DFT results

formula & symmetry & system & functional & result & experimental value \\
\hline
Fe2Co2Ge & R-3m & (01-18) surface & r²SCAN & work function 4.40 eV & - \\
BCl$_3$ & #176 & scheme: MBD, parts: molecules & HSE06+MBD & crystal lattice energy calculated with HSE06 and the MBD van der Waals correction 28.1 kJ/mol & - \\
Ag$_3$BiTe$_4$ & #12 & (11$\bar{1}$) surface plane & r2SCAN+rVV10 & surface energy per unit area 0.48 J/m2 & - \\
V$_8$MoTc$_2$ & #12 & (010) surface plane & r²SCAN & surface energy per unit area 2.95 J/m2 & - \\
Li$_2$BaTe$_2$ & #62 & - & r²SCAN & magnetic moment 0.00 μB/atom & - \\
B$_8$O & #8 & - & derived from r2SCAN and from diffusion Monte Carlo on cohesion (with LDA's fixed nodes) & cohesive energy per unit volume from diffusion Monte Carlo 0.846 eV/Å³ & - \\
MoSi2-type OsAl$_2$ & - & - & r²SCAN & elongation at peak tensile stress 20 %; ideal tensile strength along the c axis 21.7 GPa & - \\
Ca$_2$Al$_2$SiO$_7$ & #113 & - & r²SCAN & ρ 3.07 g/cm^3; E$_{compound}$ − E$_{competing}$ phases 23 meV atom⁻¹; E$_{coh}$ 6.29 eV per atom & density = 3.04 g/cm³ (gehlenite, from specific gravity) \\